Simulation summary

Ni5SnSe2 [I4/mmm], sheet, 2 layers
functional: rVV10
calculated energy band gap: 0.00 eV

MoPd2Si3(110) [Pmc21, no. 26], t_film = 9.6 Å
functional: r²SCAN
vacuum work function: 4.81 eV

SSe2TeZn4(11-20) [R3m, no. 160], t_film = 8.0 Å
functional: HSE06
surface energy γ: 0.27 J m-2

SrMgAg2Ga2, (10-10) film, about 12 Å thick
functional: vdW-DF3-opt1
vacuum work function: 4.36 eV

Ba3CaO9Ru2 [P63/mmc, no. 194], Bi-for-Ru substitution, 1 of 4 replaced
functional: PBEsol
remark: not the ground state
calculated width of the largest electronic gap close to EF: 0.268 eV
calculated energy gap between occupied and unoccupied states: 0.268 eV

Ba2PtSi(11-20) [R3m, no. 160], t_film = 8.6 Å
functional: SevenNet-0 (machine-learned potential)
surface energy γ: 0.29 J m-2

ordered AlP0.5As0.5 [I-42d, no. 122]
functional: PBEsol
K0: 79 GPa

O6Pb2RuSr(001) [P21/c, no. 14], t_film = 12.4 Å
functional: HSE06
magnetic moment: 0.13 μB/atom

AlH6K2Li [Fm-3m, no. 225], Co-for-Li substitution, 1 of 4 replaced
functional: mBJ
net μ_spin per cell: 2 μ_B
largest on-site spin moment: 1.861 μ_B

Ca4Pd3Sb8 [P-4m2, no. 115], Cd-for-Pd substitution (site 2 of 3), 1 of 6 replaced
functional: LDA
mean density of states in a window of roughly ±0.4 eV centred on EF: 0.627 states/eV per atom

AuCdRbS2(001) [Pcca, no. 54], t_film = 10.4 Å
functional: vdW-DF3-opt1
remark: doubtful: it includes the strain energy of another functional's geometry
surface energy γ: 0.62 J m-2

CrMnRuSb(110) [F-43m, no. 216], t_film = 4.3 Å
functional: PBEsol
mean density of states in a window of roughly ±0.2 eV centred on EF: 0.994 states/eV per atom
largest on-site spin moment: 3.752 μ_B

AuCsSe2Te(001) [C2/c, no. 15], t_film = 14.5 Å
functional: PBEsol
ionization potential (IP): 4.69 eV

BiMg3Y4(10-10) [R-3m, no. 166], t_film = 7.7 Å
functional: HSE06
remark: doubtful: it includes the strain energy of another functional's geometry
surface energy γ: 1.01 J m-2

Au3Sn4(100) [C2/m, no. 12], t_film = 11.3 Å
functional: HSEsol
vacuum work function: 4.40 eV

Se2Ta [P-6m2, no. 187], S-for-Se substitution (site 1 of 4), 1 of 24 replaced
functional: HSE06+D3(BJ)
remark: doubtful: it includes the strain energy of another functional's geometry
substitution energy: -0.51 eV

AgBiO8W2 [I-4, no. 82], neutral interstitial H atom, 24-atom simulation cell
functional: r2SCAN-L
net μ_spin per cell: 1 μ_B
largest on-site spin moment: 0.718 μ_B

NiSiO3 [C2/c], neutral O vacancy (site 3 of 3), 40-atom cell, from the pure elements
functional: HSE06
formation energy: 5.62 eV

Be3N2 [P63/mmc], (10-10) surface, 4.9 Å film
functional: r²SCAN
ionization potential (IP): 5.21 eV

1T-Te2Ti, Zr-for-Ti substitution, 1 of 9 replaced
functional: r2SCAN+D3(BJ)-ATM
substitution energy: -0.54 eV

InLi2Ni(110) [F-43m, no. 216], t_film = 10.8 Å
functional: WC
mean density of states in a window of roughly ±0.2 eV centred on EF: 0.478 states/eV per atom

CuLa3 [Pnma, no. 62]
functional: r²SCAN
V/N: 31.5 Å³/atom

BaLaNiBiO6 [Cm], Ge substituting for Bi, 1 in 4
functional: r²SCAN
remark: doubtful
net μ_spin per cell: 3 μ_B
largest on-site spin moment: 1.510 μ_B

ordered Ba0.25Sr0.75Po [Pm-3m, no. 221]
functional: HSE06
mass density: 6.160 g cm⁻³
mean nearest-neighbor separation: 3.466 angstrom
unit-cell edge length a: 6.933 angstrom
avg. distance from Ba to its 6 NNs: 3.466 angstrom
avg. distance from Sr to its 6 NNs: 3.466 angstrom